1. [Co(C<sub>10</sub>H<sub>8</sub>N<sub>2</sub>)(H<sub>2</sub>O)<sub>4</sub>]²⁺(aq), octahedral, quartet, ligand bound by 2 ring N; ligand, in any protonation state: 2,2′-bipyridine: B3LYP-D4/C-PCM with no outer waters d(Co–N_ring) 2.104 Å, r<sub>min</sub>(Co–O<sub>water</sub>) 2.136 Å, maximum Co–O(water) bond length 2.166 Å